| Formula | Space group | Case | Method | Remark | Result |
|---|---|---|---|---|---|
| rhombohedral ordered SrIn0.5Ga1.5O4 | R-3m | - | GGA-PBEsol | - | volume 13.1 Å³ per atom |
| monoclinic Ru2Co2NiSi10 | C2/m | - | HSE | - | theoretical band gap 0.00 eV |
| tetragonal Ga2SnTe(110) surface | I-42d | 8.7 Å thin film | r²SCAN | - | theoretical smallest direct gap 0.957 eV |
| monoclinic ordered AgGaS1.5Te0.5 | C2 | Sn dopant on a Ga site (Sn_Ga), 1 in every 8 substituted | r2SCAN+rVV10 | doubtful: it includes the strain energy of another functional's geometry | substitution energy 1.71 eV |
| rhombohedral PdZnF6(11-20) surface | R-3 | 7.5 Å thin film | HISS | - | theoretical smallest direct gap 3.376 eV |
| trigonal ordered Mg0.25Hg0.125Zn0.625S | P3m1 | Br dopant on a S site (Br_S) (site 3 of 8), 1 in every 24 substituted | PBEsol+D3 | - | theoretical widest gap near the Fermi level 0.723 eV; theoretical gap between filled and empty levels 0.000 eV |
| Sc2Hf3N4 | P-3m1 | - | HSE12s | - | density of states within about 0.2 eV of the Fermi level 0.235 states/eV per atom |
| monoclinic Cu2CdSiS2Te2 | C2 | As dopant on a Te site (As_Te), 1 in every 8 substituted | HSE | - | theoretical widest gap near the Fermi level 1.529 eV; theoretical gap between filled and empty levels 0.000 eV |